Computed values

r2SCAN+rVV10 shifted to the HSE06 gap gives BaMgBiI (space group R3̄m) an ordinary index no at 589 nm (E ⊥ c) of 3.47 and a real part of the refractive index for E ∥ c at 589 nm of 3.05.
r2SCAN+rVV10 shifted to the HSE06 gap predicts that C₅H₆ClN₃ (space group P2₁/c) has a 589 nm refractive index along an indicatrix axis inclined at 21° to a of 1.53, a refractive index at 589 nm for light polarized along b of 1.87 and a refractive index n for 589 nm light polarised at 15° to the c axis of 1.99.
r2SCAN shifted to the HSE06 gap predicts that CsZn₄As₃ (space group P4/mmm) has an ordinary index no at 589 nm (E ⊥ c) of 3.80 and a real part of the refractive index for E ∥ c at 589 nm of 3.54.
r2SCAN+U+rVV10 shifted to the HSE06 gap gives CaMn₅Cl₁₂ (space group C2/m) a refractive index n for 589 nm light polarised normal to (001) of 1.79, a real part of the refractive index for E ∥ a at 589 nm of 1.84 and a refractive index at 589 nm for light polarized along b of 1.84.
r2SCAN+rVV10 shifted to the HSE06 gap predicts that K₂BaCdBr₆ (space group R3) has an ordinary index no at 589 nm (E ⊥ c) of 1.78 and a real part of the refractive index for E ∥ c at 589 nm of 1.76.
r2SCAN+rVV10 shifted to the HSE06 gap gives K₂SrThTe₄ (space group P2/m) a refractive index n for 589 nm light polarised at 36° to the c axis of 2.51, a 589 nm refractive index along an indicatrix axis inclined at 18° to a of 2.74 and a refractive index at 589 nm for light polarized along b of 2.75.
r2SCAN+rVV10 shifted to the HSE06 gap predicts that Cs₂UO₂Cl₄ (space group C2/m) has a refractive index n for 589 nm light polarised at 44° to the c axis of 1.73, a 589 nm refractive index along an indicatrix axis inclined at 33° to a of 1.76 and a refractive index at 589 nm for light polarized along b of 1.77. In experiments on it, the refractive index is 1.687 (at 589 nm, greatest principal value).
r2SCAN+rVV10 shifted to the HSE06 gap gives KNa₂AgBr₄ (space group Cmcm) a real part of the refractive index for E ∥ a at 589 nm of 1.79, a refractive index at 589 nm for light polarized along b of 1.79 and a real part of the refractive index for E ∥ c at 589 nm of 1.78.
r2SCAN+rVV10 shifted to the HSE06 gap gives C₁₈H₃₆I₂₀N₄ (space group P1̄) a refractive index n for 589 nm light polarised at 40° to the c axis of 2.70, a n (λ = 589 nm, E at 44° to b) of 2.71 and a 589 nm refractive index along an indicatrix axis inclined at 11° to a of 3.88.
r2SCAN+rVV10 shifted to the HSE06 gap gives Sr₂InS₄ (space group P1̄) a n (λ = 589 nm, E at 27° to b) of 2.28, a 589 nm refractive index along an indicatrix axis inclined at 27° to a of 2.33 and a refractive index n for 589 nm light polarised at 27° to the c axis of 2.34.
r2SCAN shifted to the HSE06 gap with spin–orbit coupling predicts that Cs₆Po₂Se (space group Immm) has a real part of the refractive index for E ∥ a at 589 nm of 2.26, a refractive index at 589 nm for light polarized along b of 2.27 and a real part of the refractive index for E ∥ c at 589 nm of 2.25.
r2SCAN+U+rVV10 shifted to the HSE06 gap predicts that Fe₂GeI₈ (space group C2/m) has a refractive index n for 589 nm light polarised at 10° to the c axis of 2.83, a refractive index at 589 nm for light polarized along b of 2.69 and an index of refraction at 589 nm approximately perpendicular to the bc-plane of 3.32.
r2SCAN+rVV10 shifted to the HSE06 gap predicts that LaIn₂AlS₆ (space group C2/c) has a 589 nm refractive index along an indicatrix axis inclined at 6° to a of 2.48, a refractive index at 589 nm for light polarized along b of 2.50 and a n(589 nm) nearly ⊥ ab of 2.54.
r2SCAN+rVV10 shifted to the HSE06 gap predicts that C16H10HgN4S4 (space group C2) has an index of refraction at 589 nm approximately perpendicular to the bc-plane of 1.93, a refractive index at 589 nm for light polarized along b of 1.96 and a refractive index n for 589 nm light polarised at 5° to the c axis of 2.34.
r2SCAN+rVV10 shifted to the HSE06 gap predicts that BaAg₂OsBr₈ (space group P1̄) has a n (λ = 589 nm, E at 20° to b) of 2.18, an index of refraction at 589 nm approximately perpendicular to the bc-plane of 1.99 and a refractive index n for 589 nm light polarised at 20° to the c axis of 2.36.
r2SCAN+U+rVV10 shifted to the HSE06 gap predicts that KTiBr₃ (space group P1) has a refractive index at 589 nm nearly normal to the ac plane of 1.84, a refractive index n for 589 nm light polarised at 5° to the c axis of 1.85 and an index of refraction at 589 nm approximately perpendicular to the bc-plane of 1.92.
r2SCAN+rVV10 shifted to the HSE06 gap gives Na4TbY3Te8 (space group R-3m) an ordinary index no at 589 nm (E ⊥ c) of 3.03 and a real part of the refractive index for E ∥ c at 589 nm of 2.74.
r2SCAN+rVV10 shifted to the HSE06 gap predicts that Pb₄I₃Br₅ (space group P3m1) has an ordinary index no at 589 nm (E ⊥ c) of 2.47 and a real part of the refractive index for E ∥ c at 589 nm of 2.38.
r2SCAN+rVV10 shifted to the HSE06 gap predicts that RbNaCeS3 (space group P21/m) has a 589 nm refractive index along an indicatrix axis inclined at 38° to a of 2.32, a refractive index at 589 nm for light polarized along b of 2.60 and a refractive index n for 589 nm light polarised at 40° to the c axis of 2.65.
r2SCAN shifted to the HSE06 gap gives KNO₂ (space group Cm) a refractive index n for 589 nm light polarised at 29° to the c axis of 1.36, a 589 nm refractive index along an indicatrix axis inclined at 56° to a of 1.43 and a refractive index at 589 nm for light polarized along b of 1.70. When KNO2 (R-3m) is measured, the refractive index is 1.466 (at 589 nm, in the basal plane).
r2SCAN shifted to the HSE06 gap predicts that SrV₂O₆ (space group Pnma) has a real part of the refractive index for E ∥ a at 589 nm of 2.25, a refractive index at 589 nm for light polarized along b of 2.15 and a real part of the refractive index for E ∥ c at 589 nm of 2.26.
r2SCAN+rVV10 shifted to the HSE06 gap gives C3H8BrNPd (space group P21/c) a 589 nm refractive index along an indicatrix axis inclined at 53° to a of 1.75, a refractive index at 589 nm for light polarized along b of 1.84 and a refractive index n for 589 nm light polarised at 26° to the c axis of 2.02.
r2SCAN shifted to the HSE06 gap predicts that Cu2ZnSiTe3S (space group Cm) has a 589 nm refractive index along an indicatrix axis inclined at 6° to a of 3.06, a refractive index at 589 nm for light polarized along b of 3.47 and a n(589 nm) nearly ⊥ ab of 3.62.
r2SCAN shifted to the HSE06 gap predicts that Ag₂MgGeS₄ (space group Pmn2₁) has a real part of the refractive index for E ∥ a at 589 nm of 2.45, a refractive index at 589 nm for light polarized along b of 2.52 and a real part of the refractive index for E ∥ c at 589 nm of 2.52.